First-principles data

According to r2SCAN, orthorhombic La2MgSi2 (Immm) has a bulk modulus B0 of 63 GPa.
According to r2SCAN, alpha-K3NiO2 has a volumetric mass density of 2.77 g/cm^3, an E_hull (compound itself excluded from the hull) of -26 meV/atom and a cohesive energy of 3.31 eV per atom.
At the r2SCAN level, a hexagonal YRh3(11-22) slab (P63/mmc) shows a vacuum work function of 4.0 eV.
According to DD-r²SCANH, trigonal AlSiCN (P3m1) has a calculated band gap of 5.0 eV.
At the r2SCAN level, orthorhombic Li2C2 (Immm) shows an ion-clamped dielectric constant (r²SCAN) of 3.14.
According to r²SCAN+rVV10, tetragonal Hg4Zn3BeSe8 (P-4) has an Eb (hydrogenic donor) of 4.1 meV, an orbit radius of a donor electron in the hydrogenic model of 112.1 Å and an effective static dielectric constant seen by a point charge of 15.5.
At the LDA level, tetragonal TaGeAs (P4/nmm) shows a modulus of rigidity of 105 GPa and a modulus of elasticity in tension of 262 GPa.
According to r²SCAN+rVV10, monoclinic ordered Cs0.5K0.5Sc4TiB8O2 (P2/m) has a modulus of rigidity of 137 GPa and a modulus of elasticity in tension of 325 GPa.
According to r2SCAN, cubic NbIrSn (F-43m) (NM calculation) has a formation energy of -0.7 eV per atom.
According to r2SCAN, orthorhombic W31N48 (Amm2) has an atomic volume of 11 Å3/atom.
At the r2SCAN level, rhombohedral Ca4Al2Sb2Se3 (R-3m) shows a volumetric mass density of 3.85 g/cm^3, an E_hull (compound itself excluded from the hull) of 25 meV/atom and a cohesive energy of 4.07 eV per atom.
According to a search for hops corrected in HSE06 (with a learned potential, which alone relaxed some or all structures), orthorhombic MgZn2Cl6 (Pmmn) (ion: Mg, by: vacancy, directions: 1) has a V_Mg hopping barrier E_mig for the easiest percolating pathway at the HSE06 level of 0.21 eV.
According to r2SCAN, monoclinic NiFe2AsTe2 (Pm) has a volumetric mass density of 6.25 g/cm^3, an E_hull (compound itself excluded from the hull) of 141 meV/atom, a cohesive energy of 3.61 eV per atom and a N(EF) of 0.59 per eV per atom.
According to r2SCAN, orthorhombic V3C (Cmcm) has a bulk modulus B0 of 259 GPa.
At the r²SCAN+rVV10 level, rhombohedral Cd2SiO4 (R-3) shows a calculated band gap of 2.2 eV.
According to r2SCAN, Fe3Zn2B (P4132) (elements: metals) has a lowest energy change on exchanging the positions of two dissimilar atoms of 1.23 eV.
At the PBEsol level, orthorhombic CsSc12Hf8B4S18 (Pmm2) shows a volumetric mass density of 5.84 g/cm^3, an E_hull (compound itself excluded from the hull) of 52 meV/atom and a N(EF) of 0.42 per eV per atom.
According to r2SCAN, a tetragonal Cs2PdSi5Se4S8(100) slab (I4/mcm) has a γ_surf of 0.1 J m⁻².
At the r2SCAN level, the (110) surface of AgBi2O4 (P4/ncc) shows a γ_surf of 0.4 J m⁻².
According to r²SCAN+rVV10, a hexagonal CaHgCdF6(10-12) slab (P-6) has a γ_surf of 0.8 J m⁻².
At the r2SCAN level, tetragonal W4O11Te2 (I4/mmm) shows a calculated band gap of 0.0 eV.
According to r²SCAN+rVV10, orthorhombic Ba2SrLa5Ga12 (Pmm2) has a volumetric mass density of 5.82 g/cm^3, an E_hull (compound itself excluded from the hull) of 37 meV/atom, a cohesive energy of 3.88 eV per atom and a N(EF) of 0.48 per eV per atom.
At the r²SCAN+rVV10 level, tetragonal BiW2O7 (I4/mmm) shows a formation energy of -2.0 eV per atom.
At the r²SCAN+U level, monoclinic Sr2GaV2O9 (P21/m) shows a formation energy of -2.6 eV per atom.